Computed values

Crystal & Case & Functional & Remark & Result \\
\hline
the gas-phase reaction BiPh3 + NH3 → BiPh2(NH2) + C6H6 & - & transition-state theory on r2SCAN-D4//PBE0-D3(BJ) & not checked against measurements; the barrier from the reactants' complex may be much higher & log10 of the effective first-order rate constant in s⁻¹ for 100 Pa of coreactant at 200 °C -13.1; log10 of the effective first-order rate constant in s⁻¹ for 100 Pa of coreactant at 300 °C -10.4; log10 of the effective first-order rate constant in s⁻¹ for 100 Pa of coreactant at 400 °C -8.4 \\
the gas-phase reaction Mg(NEt2)2 + NH3 → Mg(NH2)(NEt2) + HNEt2 & - & transition-state theory on r2SCAN-D4//PBE0-D3(BJ) & not checked against measurements; the saddle lies below the separated products; the reactants first form a complex; the barrier from the reactants' complex may be much higher; at the collision or kT/h limit & log10 of the effective first-order rate constant in s⁻¹ for 100 Pa of coreactant at 200 °C 7.0; log10 of the effective first-order rate constant in s⁻¹ for 100 Pa of coreactant at 300 °C 6.9 \\
gas-phase reaction TaBr5 + HF → TaFBr4 + HBr & - & transition-state theory on PBE0-D3(BJ) & not checked against measurements; the reactants first form a complex; the barrier from the reactants' complex may be much higher & log10 of the effective first-order rate constant in s⁻¹ for 100 Pa of coreactant at 200 °C 2.6; log10 of the effective first-order rate constant in s⁻¹ for 100 Pa of coreactant at 300 °C 2.7; log10 of the effective first-order rate constant in s⁻¹ for 100 Pa of coreactant at 400 °C 2.7 \\
gas-phase reaction Ir(C5Me5)(CO)2 + NH3 → Ir(NH2)(CO)2 + C5Me5H & - & transition-state theory on r2SCAN-D4//PBE0-D3(BJ) & not checked against measurements; the saddle lies below the separated products; the barrier from the reactants' complex may be much higher & log10 of the effective first-order rate constant in s⁻¹ for 100 Pa of coreactant at 200 °C -11.0; log10 of the effective first-order rate constant in s⁻¹ for 100 Pa of coreactant at 300 °C -8.8; log10 of the effective first-order rate constant in s⁻¹ for 100 Pa of coreactant at 400 °C -7.3 \\
gas-phase reaction WCl5 + H2 → WHCl4 + HCl & - & transition-state theory on PBE0-D3(BJ) & not checked against measurements; spin-orbit coupling is treated only roughly & log10 of the effective first-order rate constant in s⁻¹ for 100 Pa of coreactant at 200 °C -6.7; log10 of the effective first-order rate constant in s⁻¹ for 100 Pa of coreactant at 300 °C -4.8; log10 of the effective first-order rate constant in s⁻¹ for 100 Pa of coreactant at 400 °C -3.5 \\
gas-phase reaction Ge(iPr-amd)2 + H2O → Ge(OH)(iPr-amd) + HiPr-amd & iPr-amd: N,N'-diisopropylacetamidinato & transition-state theory on r2SCAN-D4//PBE0-D3(BJ) & not checked against measurements; the reactants first form a complex; the barrier from the reactants' complex may be much higher & log10 of the effective first-order rate constant in s⁻¹ for 100 Pa of coreactant at 200 °C 3.3; log10 of the effective first-order rate constant in s⁻¹ for 100 Pa of coreactant at 300 °C 3.1; log10 of the effective first-order rate constant in s⁻¹ for 100 Pa of coreactant at 400 °C 3.0 \\
gas-phase reaction Y(iPr-fmd)3 + H2O → Y(OH)(iPr-fmd)2 + HiPr-fmd & iPr-fmd: N,N'-diisopropylformamidinato & transition-state theory on r2SCAN-D4//ωB97M-V & not checked against measurements; the saddle lies below the separated products; the reactants first form a complex; the barrier from the reactants' complex may be much higher & log10 of the effective first-order rate constant in s⁻¹ for 100 Pa of coreactant at 400 °C 6.7 \\
gas-phase reaction Al(OEt)3 + NH3 → Al(NH2)(OEt)2 + EtOH & - & transition-state theory on r2SCAN-D4//PBE0-D3(BJ) & not checked against measurements; the saddle lies below the separated products; the reactants first form a complex; the barrier from the reactants' complex may be much higher & log10 of the effective first-order rate constant in s⁻¹ for 100 Pa of coreactant at 200 °C 3.8; log10 of the effective first-order rate constant in s⁻¹ for 100 Pa of coreactant at 300 °C 4.7; log10 of the effective first-order rate constant in s⁻¹ for 100 Pa of coreactant at 400 °C 5.3 \\
gas-phase reaction Ga(OtBu)3 + HF → GaF(OtBu)2 + tBuOH & - & transition-state theory on PBE0-D3(BJ)//ωB97M-V & not checked against measurements; the saddle lies below the separated products; the reactants first form a complex; the barrier from the reactants' complex may be much higher & log10 of the effective first-order rate constant in s⁻¹ for 100 Pa of coreactant at 400 °C 6.8 \\
gas-phase reaction Mo(acac)3 + H2 → MoH(acac)2 + Hacac & acac: acetylacetonato & transition-state theory on ωB97M-V//PBE0-D3(BJ) & not checked against measurements; the saddle lies below the separated products; oxidative addition wasn't searched & log10 of the effective first-order rate constant in s⁻¹ for 100 Pa of coreactant at 200 °C -10.7; log10 of the effective first-order rate constant in s⁻¹ for 100 Pa of coreactant at 300 °C -8.0; log10 of the effective first-order rate constant in s⁻¹ for 100 Pa of coreactant at 400 °C -6.2 \\
gas-phase reaction SiH2(NEt2)2 + NH3 → SiH(NH2)(NEt2)2 + H2 & - & transition-state theory on ωB97M(2)//PBE0-D3(BJ) & not checked against measurements; the barrier from the reactants' complex may be much higher & log10 of the effective first-order rate constant in s⁻¹ for 100 Pa of coreactant at 200 °C -14.8; log10 of the effective first-order rate constant in s⁻¹ for 100 Pa of coreactant at 300 °C -12.0; log10 of the effective first-order rate constant in s⁻¹ for 100 Pa of coreactant at 400 °C -10.0 \\
the gas-phase reaction IrCp(chd) + NH3 → Ir(NH2)(chd) + CpH & chd: 1,3-cyclohexadiene & transition-state theory on r2SCAN-D4//PBE0-D3(BJ) & not checked against measurements; the saddle lies below the separated products; the barrier from the reactants' complex may be much higher & log10 of the effective first-order rate constant in s⁻¹ for 100 Pa of coreactant at 200 °C -12.0; log10 of the effective first-order rate constant in s⁻¹ for 100 Pa of coreactant at 300 °C -9.5; log10 of the effective first-order rate constant in s⁻¹ for 100 Pa of coreactant at 400 °C -7.7 \\